vacancy-ordered double perovskite rubidium hexachlorohafnate by DFT-r2SCAN -> formation energy per atom -2.30 eV atom⁻¹
SrCa4O5 (space group C2/m) by DFT-r2SCAN -> formation energy per atom -3.15 eV atom⁻¹
V$_{3}$W$_{6}$Cr$_{2}$ (space group C2/m, monoclinic) by r2SCAN+rVV10 (remark: doubtful: it includes the strain energy of another functional's geometry) -> formation energy per atom 0.01 eV atom⁻¹
NbRu5Al4 (space group P4/mmm) by SevenNet-l3i5 (machine-learned potential) -> formation energy per atom -0.64 eV atom⁻¹
K2IrBr6 (space group C2/m) by DFT-r2SCAN -> formation energy per atom -1.22 eV atom⁻¹
Ti$_{2}$Nb$_{4}$Ni$_{9}$ (space group Cm, monoclinic) by PET-OMat-S (machine-learned potential) -> formation energy per atom -0.19 eV atom⁻¹
LaY$_{6}$LuSi$_{8}$ (space group Cm, monoclinic) by DFT-r2SCAN -> formation energy per atom -0.86 eV atom⁻¹
HfZrCN (space group P3m1, trigonal) by r2SCAN+SOC (remark: doubtful: it includes the strain energy of another functional's geometry) -> formation energy per atom -1.38 eV atom⁻¹
Ti$_{4}$CN$_{3}$ (space group P2/c, monoclinic) by optB88-vdW (remark: doubtful: it includes the strain energy of another functional's geometry) -> formation energy per atom -1.80 eV atom⁻¹
YSc$_{3}$Al$_{2}$N$_{6}$ (space group Pm, monoclinic) by PET-MAD-S 1.6 (machine-learned potential) -> formation energy per atom -1.77 eV atom⁻¹
MgNi2H3 (space group Cmce) by DFT-r2SCAN -> formation energy per atom -0.21 eV atom⁻¹
ZrTaSn$_{2}$Se$_{8}$ (space group P2/m, monoclinic), 2D sheet, number of layers: 1 by rVV10 -> formation energy per atom -0.53 eV atom⁻¹
Mg$_{2}$Cu$_{3}$Ga (space group P6$_{3}$/mmc, hexagonal) by mBEEF (remark: doubtful: it includes the strain energy of another functional's geometry) -> formation energy per atom -0.31 eV atom⁻¹
ordered Zr$_{2.5}$Ti$_{0.5}$Ir (space group P$\bar{4}$m2, tetragonal) by DFT-PBEsol -> formation energy per atom -0.46 eV atom⁻¹
Ni$_{5}$As (space group C2/m, monoclinic) by r2SCAN+rVV10 -> formation energy per atom -0.07 eV atom⁻¹
Pb$_{4}$SnSe$_{2}$Te$_{3}$ (space group Imm2, orthorhombic) by DFT-HSE06 -> formation energy per atom -0.46 eV atom⁻¹
CoAg (space group P$\bar{3}$m1, trigonal) by DFT-r2SCAN (remark: doubtful: it includes the strain energy of another functional's geometry) -> formation energy per atom 0.25 eV atom⁻¹
Ru$_{2}$ZnO$_{6}$ (space group P4$_{2}$/mnm, tetragonal) by DFT-HSE06 (remark: doubtful: it includes the strain energy of another functional's geometry) -> formation energy per atom -0.86 eV atom⁻¹
SrLaGe$_{4}$ (space group I$\bar{4}$m2, tetragonal) by DFT-r2SCAN (remark: doubtful: it includes the strain energy of another functional's geometry) -> formation energy per atom -0.64 eV atom⁻¹
heterogenite-3R (HCoO$_{2}$) by r2SCAN+rVV10 -> formation energy per atom -1.29 eV atom⁻¹
ordered Pd$_{3}$Al$_{0.5}$In$_{0.5}$ (space group Fm$\bar{3}$m, cubic) by SCAN+rVV10 -> formation energy per atom -0.54 eV atom⁻¹
Sc$_{4}$Mo$_{4}$B$_{5}$C (space group P1, triclinic) by r2SCAN+D3(BJ) (remark: doubtful: it includes the strain energy of another functional's geometry) -> formation energy per atom -0.31 eV atom⁻¹
full-Heusler NbNi$_{2}$Sn by DFT-PBEsol -> formation energy per atom -0.24 eV atom⁻¹
Pb$_{3}$Sn$_{2}$Se$_{2}$Te$_{3}$ (space group R3m, rhombohedral) by PET-OMat-S (machine-learned potential) -> formation energy per atom -0.42 eV atom⁻¹
Pt$_{7}$Au$_{2}$ (space group P$\bar{3}$1m, trigonal) by PET-OMAD-S (machine-learned potential) -> formation energy per atom 0.05 eV atom⁻¹
HfTiS$_{2}$Se$_{2}$ (space group Pm, monoclinic), 2D sheet, number of layers: 1 by rVV10 -> formation energy per atom -1.27 eV atom⁻¹
Nb6CoRh (space group Pm-3) by MS0 -> formation energy per atom -0.18 eV atom⁻¹
Al2BP3 (space group Imm2) by DFT (LDA) (remark: doubtful: it includes the strain energy of another functional's geometry) -> formation energy per atom -0.39 eV atom⁻¹
Ta$_{2}$MoS$_{5}$Se (space group Cm, monoclinic) by rVV10 -> formation energy per atom -1.02 eV atom⁻¹
Heusler TiPd$_{2}$Sn by r2SCAN+D3(BJ) -> formation energy per atom -0.64 eV atom⁻¹
Mg$_{4}$Cd$_{6}$Se$_{3}$STe$_{6}$ (space group C2, monoclinic) by DFT-HSE06 -> formation energy per atom -0.82 eV atom⁻¹
TiSe2 (space group R-3m) by DFT-r2SCAN (remark: doubtful: it includes the strain energy of another functional's geometry) -> formation energy per atom -1.30 eV atom⁻¹